According to DFT-PBEsol, Cu2HgSiSe2S2 in Fmm2 has a bulk modulus K of 76 GPa. According to PET-OMat-S (machine-learned potential), Cd2Hg2ZnS5 in I-4m2 has a bulk modulus K of 54 GPa. At the DFT-PBEsol level, HfNbAsP in P63mc shows a bulk modulus K of 159 GPa. At the PET-MAD-S 1.6 (machine-learned potential) level, SrZrF6 in Fm-3m shows a bulk modulus K of 52 GPa. At the hybrid DFT (HSE06) level, ZrNb4 in R-3m shows a bulk modulus K of 154 GPa. According to SevenNet-l3i5 (machine-learned potential), CsRbLi2Te2 in P4mm has a bulk modulus K of 14 GPa. At the DFT-PBEsol level, Cs2Na2OIBr in I4mm shows a bulk modulus K of 13 GPa. At the DFT-PBEsol level, Lu3Bi2SbO6 in C2/m shows a bulk modulus K of 120 GPa.